Computed values

Compound	Space group	Case	Theory	Calculated band gap [eV]
WCrS₂Se₂	P3m1	-3% (0001) biaxial strain	GW (G₀W₀@PBE)	1.07